DFT results

Formula & System & Method & Remark & Lost infrared intensity, normalised to one cell and quoted for a single line of matching height [km/mol] \\
\hline
a-SiO$_{2}$ (4.1 OH/nm²) & loss peak (mostly the O-H stretch of OH bonded to Si; the lower in wavenumber of 2 such) in the infrared difference spectrum (after less before, reacting groups only, field normal to the surface, 20 cm-1 line width) of the step O-H* + SiMe3(OEt) → O-SiMe2(OEt)* + CH4, computational cell 1.5 nm² in area & r²SCAN+rVV10 & not checked against measurements; one small patch, and a learned potential made the glass; the product may have lower forms & 5.0 \\
pristine Mo(110) slab & loss peak (mostly the C-H stretch of CH3 bonded to N; the lower in wavenumber of 2 such) in the infrared difference spectrum (after less before, reacting groups only, field normal to the surface, 20 cm-1 line width) of the step NMe2* → MeN=CH2* + H* (earlier: NMe2 is adsorbed alone), computational cell 1.1 nm² in area & r²SCAN+rVV10 & not checked against measurements; the product may have lower forms & 13 \\
amorphous InGaZnO4 with 6.9 OH per nm² & loss peak (mostly the O-H stretch of hydrogen-bonded OH bonded to Ga and In) in the infrared difference spectrum (after less before, reacting groups only, field normal to the surface, 20 cm-1 line width) of the step O-SiH2(NHtBu)* + H2O → O-SiH2(OH)* + tBuNH2 (earlier: SiH2(NHtBu)2 binds at O-H and loses NHtBu as tBuNH2), 1.2 nm² cell & r²SCAN+rVV10 & not checked against measurements; one small patch, and a learned potential made the glass; the product may have lower forms & 180 \\